Within r2SCAN, interstitial F in VSi2 [P6222] (under 1 bar each of HF and H2, if no compound forms) (remark: not checked against measurements) is found to have a log10 of the fluorine solubility (atoms per host atom) at 100 °C of -61.1, a log10 of the fluorine solubility (atoms per host atom) at 400 °C of -36.0 and a log10 of the fluorine solubility (atoms per host atom) at 800 °C of -24.3.